Relaxed structures from a DFT study of an O vacancy holding one H in amorphous In-Ta oxide (In:Ta = 5:1)

They can include metastable forms and reference structures, such as a clean host or a free molecule. Learned potentials proposed many of the starting structures, and made any amorphous part.

A periodic cell (HIn50O99Ta10, charge +1), relaxed in r2SCAN:
160
Lattice="12.7196 0 0 0 12.7196 0 0 0 12.7196" pbc="T T T"
In 0.3 0.224 0.003
In 5.491 8.152 0.057
O 5.273 5.937 0.18
O 5.163 10.705 0.224
Ta 3.411 11.513 0.311
In 7.283 4.873 0.381
In 8.898 8.386 0.406
In 4.039 2.176 0.54
O 9.98 10.181 0.451
In 10.539 2.956 0.707
O 2.95 4.098 0.774
O 7.308 11.794 0.762
O 12.386 2.025 0.924
O 8.447 3.235 1.029
O 8.646 6.383 1.144
O 3.626 7.975 1.165
O 2.42 10.324 1.276
O 5.812 2.341 1.44
O 6.956 8.647 1.439
O 9.72 0.762 1.539
In 1.161 3.281 1.471
O 3.768 0.165 1.591
In 7.574 1.238 1.558
In 3.552 5.853 1.613
In 12.701 10.011 1.847
O 12.108 7.074 1.916
O 0.072 12.151 2.074
In 6.666 10.562 2.327
O 6.708 4.907 2.433
O 10.584 4.134 2.585
In 10.333 6.352 2.706
O 9.372 8.293 2.842
O 2.149 1.975 2.853
In 7.34 7.065 2.872
In 3.173 8.9 3.09
O 11.118 10.376 3.143
In 10.971 12.672 3.15
In 8.613 3.909 3.23
O 0.788 4.427 3.188
O 4.797 10.283 3.23
O 6.567 12.469 3.241
In 5.674 3.225 3.323
O 1.049 9.027 3.325
O 3.904 4.384 3.378
O 2.746 6.753 3.398
In 0.671 6.589 3.536
O 7.708 2.12 3.597
O 5.453 7.447 3.639
In 1.248 0.317 3.732
In 4.519 12.572 3.68
O 9.204 11.722 3.836
O 8.615 5.892 4.036
O 7.566 9.611 4.059
Ta 9.573 9.768 4.134
O 11.943 1.548 4.245
In 11.695 3.699 4.379
In 2.335 3.312 4.48
O 11.487 5.939 4.509
O 2.778 11.782 4.473
O 4.937 1.726 4.558
In 4.629 5.861 4.64
In 7.902 0.371 4.795
O 12.601 11.818 4.92
In 5.583 9.178 4.971
O 11.028 8.672 5.066
In 0.151 9.75 5.055
O 6.204 4.455 5.189
O 9.682 3.71 5.347
O 3.391 8.905 5.298
O 0.562 7.396 5.549
O 1.734 1.461 5.64
O 0.691 4.017 5.78
In 8.129 5.242 6.012
O 9.65 0.614 6.13
O 9.276 10.184 6.082
O 3.542 3.266 6.24
Ta 11.32 7.005 6.215
O 6.551 7.823 6.247
O 5.268 10.752 6.244
In 12.356 0.593 6.372
In 5.806 2.626 6.378
O 9.423 6.999 6.415
In 3.144 10.874 6.393
O 3.911 6.152 6.513
O 6.928 0.781 6.592
In 2.273 7.611 6.669
O 1.267 9.788 6.855
O 4.106 0.208 7.049
In 8.241 8.673 7.025
In 9.511 2.469 7.083
Ta 2.795 1.509 7.275
O 11.743 2.44 7.301
O 7.616 3.537 7.278
O 11.455 5.341 7.269
In 9.418 11.755 7.544
Ta 0.084 4.074 7.587
O 11.541 11.785 7.729
In 5.976 11.996 7.707
O 1.409 0.262 7.811
In 5.481 6.98 7.831
O 11.768 8.009 7.762
O 1.497 5.772 7.938
In 3.373 4.605 7.962
O 7.427 5.963 7.979
O 4.683 2.536 8.243
O 1.834 3.046 8.166
O 3.612 8.108 8.18
O 7.639 10.697 8.215
In 12.521 9.913 8.397
O 3.357 10.834 8.616
O 9.376 3.381 9.034
O 5.091 5.3 9.004
O 8.529 8.342 9.041
O 9.656 0.471 9.089
O 5.773 8.625 9.111
Ta 7.783 4.617 9.251
O 3.223 1.213 9.614
O 12.661 3.884 9.557
O 10.804 9.621 9.627
In 11.625 0.074 9.709
O 6.151 0.167 9.687
O 6.872 2.753 9.709
In 10.393 7.521 9.696
Ta 3.841 9.28 9.666
In 2.054 12.149 9.796
O 9.328 5.65 9.916
Ta 5.148 1.79 9.963
In 1.397 6.412 10.017
O 1.952 8.536 10.03
Ta 7.299 9.483 9.983
O 0.292 11.074 10.033
O 2.735 4.714 10.237
In 1.647 2.829 10.312
O 12.059 6.406 10.322
In 8.653 1.757 10.352
O 5.58 10.527 10.438
O 0.542 1.033 10.508
In 10.908 4.357 10.563
O 6.984 4.996 11.003
In 4.693 5.107 11.044
O 7.99 11.014 10.991
O 4.157 8.132 11.236
O 2.991 10.719 11.254
O 10.271 2.48 11.399
O 4.772 3.007 11.374
O 7.326 8.395 11.54
In 11.406 9.981 11.541
Ta 6.304 11.913 11.668
O 11.186 12.178 11.739
O 4.782 0.4 11.809
O 7.679 0.763 11.894
O 10.486 7.891 11.855
H 2.156 1.105 12.079
O 1.503 6.623 12.198
O 2.208 2.075 12.25
In 2.213 8.591 12.258
In 12.137 6.697 12.547
O 11.489 4.705 12.566
O 0.213 9.191 12.712
In 9.318 12.071 12.684

A periodic cell (HIn50O99Ta10, charge +1), relaxed in HSE06:
160
Lattice="12.7196 0 0 0 12.7196 0 0 0 12.7196" pbc="T T T"
In 0.331 0.208 0.031
O 0.209 9.226 0.035
O 5.273 5.925 0.138
In 5.487 8.125 0.059
O 5.157 10.759 0.202
Ta 3.392 11.524 0.282
In 7.302 4.88 0.357
In 8.862 8.377 0.376
O 9.917 10.162 0.419
In 4.075 2.169 0.479
In 10.552 2.97 0.693
O 2.982 4.067 0.83
O 7.298 11.815 0.768
O 12.405 2.046 0.894
O 8.454 3.243 1.02
O 8.631 6.397 1.142
O 3.641 7.929 1.185
O 2.458 10.289 1.231
O 5.809 2.31 1.446
O 6.938 8.647 1.436
O 9.713 0.749 1.541
In 7.583 1.245 1.549
In 1.206 3.226 1.509
O 3.752 0.182 1.553
In 3.571 5.83 1.634
O 12.11 7.023 1.926
In 12.718 10.053 1.878
O 0.067 12.169 2.123
In 6.642 10.571 2.315
O 6.698 4.902 2.397
O 10.58 4.135 2.583
In 10.329 6.361 2.728
O 2.143 1.949 2.912
In 7.343 7.058 2.859
O 9.351 8.276 2.894
In 3.181 8.875 3.096
O 11.086 10.383 3.12
In 8.613 3.904 3.202
O 0.791 4.396 3.193
O 4.793 10.259 3.229
In 10.961 12.684 3.16
In 5.671 3.236 3.299
O 1.068 9.075 3.334
O 6.545 12.464 3.252
O 3.91 4.397 3.413
O 2.729 6.746 3.389
In 0.671 6.549 3.537
O 7.714 2.121 3.58
In 4.504 12.621 3.637
O 5.486 7.431 3.675
In 1.239 0.307 3.782
O 9.222 11.747 3.883
O 8.598 5.864 4.018
O 7.568 9.663 4.044
Ta 9.566 9.782 4.144
O 11.928 1.536 4.264
In 11.697 3.688 4.367
O 4.929 1.757 4.533
In 2.344 3.301 4.505
O 11.493 5.94 4.507
O 2.809 11.81 4.481
In 4.652 5.856 4.661
In 7.885 0.378 4.788
In 5.6 9.189 4.969
O 12.617 11.81 4.961
O 11.039 8.689 5.064
In 0.161 9.745 5.068
O 6.217 4.449 5.179
O 9.695 3.718 5.33
O 3.4 8.904 5.293
O 0.574 7.386 5.54
O 1.741 1.466 5.672
O 0.694 4.019 5.775
In 8.137 5.233 6
O 9.269 10.168 6.093
O 9.581 0.622 6.181
Ta 11.33 7.017 6.207
O 3.547 3.27 6.256
O 6.552 7.854 6.278
O 5.263 10.704 6.297
In 12.402 0.587 6.414
In 5.81 2.634 6.356
O 9.431 6.984 6.399
In 3.159 10.867 6.383
O 6.867 0.777 6.546
O 3.913 6.166 6.512
In 2.283 7.627 6.657
O 1.27 9.785 6.854
O 4.093 0.19 7.049
In 9.537 2.496 7.05
In 8.263 8.65 7.039
Ta 2.823 1.518 7.294
O 11.752 2.449 7.276
O 7.635 3.534 7.258
O 11.479 5.356 7.255
Ta 0.092 4.082 7.575
In 9.424 11.753 7.558
O 11.762 8.032 7.735
O 11.54 11.784 7.737
In 5.982 11.997 7.69
O 1.417 0.29 7.825
In 5.474 6.997 7.839
O 1.493 5.777 7.945
In 3.351 4.63 7.956
O 7.404 5.933 7.972
O 4.707 2.518 8.22
O 1.841 3.065 8.164
O 3.59 8.103 8.2
O 7.642 10.703 8.228
In 12.52 9.917 8.396
O 3.324 10.82 8.609
O 9.382 3.347 9.013
O 5.038 5.327 8.997
O 8.531 8.354 9.053
O 5.746 8.618 9.139
O 9.67 0.384 9.171
Ta 7.804 4.594 9.23
O 12.645 3.875 9.537
O 3.231 1.227 9.584
O 6.154 0.167 9.663
O 6.889 2.739 9.694
In 10.389 7.513 9.722
Ta 3.815 9.294 9.671
O 10.849 9.583 9.664
In 11.634 0.036 9.753
In 2.048 12.17 9.78
Ta 5.161 1.784 9.941
O 9.348 5.628 9.864
In 1.387 6.42 10.025
Ta 7.274 9.493 9.974
O 0.302 11.08 10.012
O 1.955 8.536 10.066
In 8.666 1.739 10.337
In 1.629 2.836 10.294
O 2.713 4.723 10.256
O 12.057 6.405 10.318
O 5.576 10.544 10.424
O 0.545 1.038 10.496
In 10.905 4.343 10.544
O 7.013 4.976 10.978
In 4.694 5.091 11.021
O 7.965 10.998 11.002
O 2.992 10.794 11.225
O 4.793 3.015 11.34
O 4.132 8.22 11.284
O 10.247 2.494 11.399
O 7.306 8.397 11.531
In 11.395 9.958 11.579
Ta 6.307 11.921 11.659
O 4.807 0.441 11.769
O 11.21 12.146 11.789
O 7.701 0.745 11.879
O 10.483 7.869 11.876
H 2.134 1.153 12.058
O 2.228 2.112 12.219
O 1.467 6.634 12.2
In 2.198 8.575 12.291
O 11.421 4.721 12.536
In 12.117 6.671 12.556
In 9.316 12.068 12.689

A periodic cell (In50O100Ta10), relaxed in r2SCAN:
160
Lattice="12.7196 0 0 0 12.7196 0 0 0 12.7196" pbc="T T T"
O 5.127 10.849 0.001
O 5.059 6.321 0.091
In 3.949 2.073 0.448
In 7.148 4.995 0.396
In 8.891 8.441 0.383
O 9.95 10.27 0.445
O 7.326 11.766 0.61
In 10.405 3.056 0.694
O 3.357 9.178 0.759
O 3.066 4.033 0.901
Ta 3.384 11.307 0.866
O 12.264 2.216 1.05
O 8.522 6.446 1.127
O 8.315 3.408 1.176
O 6.835 8.697 1.31
O 5.724 2.45 1.399
O 9.625 0.891 1.486
In 7.47 1.307 1.529
In 1.245 3.252 1.551
O 3.956 0.142 1.739
In 3.941 5.63 1.77
O 12.653 12.293 1.841
O 12.065 6.968 1.856
In 0.092 10.1 1.879
In 6.729 10.602 2.222
O 6.091 5.209 2.272
O 2.135 10.903 2.284
O 10.587 4.108 2.612
In 10.271 6.301 2.651
O 9.433 8.293 2.715
In 7.253 7.2 2.821
O 2.789 6.909 2.949
In 10.905 0.042 2.987
O 2.056 1.874 3.007
O 4.777 10.374 3.015
O 6.663 12.551 3.003
In 3.102 8.999 3.121
O 0.84 4.429 3.244
O 11.198 10.434 3.155
In 5.641 3.277 3.306
In 8.717 3.755 3.392
In 0.712 6.592 3.424
O 0.942 8.855 3.371
In 1.418 12.707 3.522
O 7.634 2.093 3.634
O 3.817 4.4 3.644
O 5.393 7.603 3.694
O 9.195 11.685 3.716
O 8.458 5.797 3.885
O 7.595 9.501 3.885
In 4.76 12.55 3.922
Ta 9.62 9.745 4.032
O 11.809 1.54 4.208
In 11.752 3.7 4.354
O 11.452 5.893 4.458
O 4.986 1.793 4.559
In 2.325 3.162 4.633
In 4.766 5.923 4.69
O 2.972 11.95 4.706
In 7.822 0.192 4.791
In 5.599 9.437 4.938
O 0.104 11.736 4.868
O 11.012 8.582 4.975
O 6.247 4.46 5.148
In 0.079 9.659 5.09
O 3.449 9.097 5.331
O 9.624 3.651 5.423
O 0.585 7.263 5.54
O 6.053 11.451 5.483
O 0.636 3.845 5.814
O 9.776 0.503 6.036
O 1.6 1.324 6.023
In 8.129 5.186 6.009
O 9.28 10.136 5.963
In 12.154 0.597 6.133
Ta 11.338 6.903 6.193
O 6.45 8.045 6.24
O 3.534 3.218 6.336
O 9.412 6.902 6.278
In 5.719 2.596 6.43
O 3.907 6.197 6.507
In 2.864 10.973 6.499
O 7.239 1.014 6.668
In 2.246 7.595 6.739
In 8.288 8.589 6.926
O 1.225 9.642 6.889
O 4.452 0.625 6.961
In 9.249 2.292 7.106
O 11.499 5.275 7.257
O 11.649 2.341 7.38
O 7.474 3.614 7.365
Ta 2.837 1.409 7.494
In 9.556 11.67 7.479
Ta 0.024 3.878 7.633
In 6.087 12.091 7.562
O 11.617 8.02 7.701
O 11.679 11.797 7.671
In 5.477 7.013 7.791
O 1.512 5.709 7.866
O 7.413 6.066 7.909
O 4.434 10.704 7.904
In 3.355 4.587 7.997
O 2.068 12.389 7.967
O 7.725 10.772 8.111
O 1.782 2.947 8.25
O 3.578 8.139 8.257
O 4.629 2.724 8.413
In 12.67 9.728 8.609
O 8.679 8.416 8.92
O 9.674 0.539 8.955
O 9.299 3.435 9.012
O 5.103 5.367 8.996
O 6.087 8.605 9.042
Ta 7.676 4.728 9.263
Ta 4.303 9.458 9.402
In 11.624 0.038 9.641
O 6.202 0.283 9.64
O 12.663 3.858 9.616
O 3.215 1.237 9.71
In 10.406 7.582 9.706
O 10.79 9.729 9.668
O 6.883 2.867 9.846
O 1.127 8.377 9.775
O 9.183 5.711 9.92
In 1.172 6.277 9.895
Ta 7.55 9.624 9.912
Ta 5.186 1.924 10.046
O 0.273 11.14 10.116
O 2.679 4.743 10.216
In 2.068 12.212 10.16
In 8.656 1.765 10.292
O 11.854 6.255 10.271
O 5.789 10.577 10.331
O 3.036 10.398 10.448
O 0.505 1.065 10.491
In 1.704 2.84 10.489
In 10.794 4.352 10.503
O 4.137 8.097 10.915
O 8.131 11.216 10.867
O 6.844 5.148 11.039
In 4.577 5.328 11.025
O 10.237 2.477 11.402
O 4.648 3.177 11.378
O 7.449 8.574 11.475
In 11.43 10.078 11.592
Ta 6.33 12.037 11.586
In 2.071 8.696 11.685
O 11.215 12.304 11.738
O 4.954 0.647 11.764
O 7.717 0.879 11.915
O 10.539 7.98 11.866
O 1.424 6.706 12.022
O 2.124 12.006 12.414
O 1.942 2.04 12.471
O 11.178 4.816 12.532
In 12.106 6.676 12.504
In 0.241 0.605 12.649
In 5.32 8.491 12.585
In 9.325 12.169 12.625
O 0.325 9.415 12.708
